formula  symmetry  functional  result
ordered PtSe0.25S0.75  P-4m2  HSE06  average volume per atom 19.3 Å³/atom
Ba6Sb3O2  C2/m  r2SCAN  total magnetic moment per atom 0.00 μB per atom
MoBe7Cd16O24(010) surface  Pm  r2SCAN  surface energy 0.77 J/m^2
ReCaN3  C2/c  HSE06  calculated band gap 2.83 eV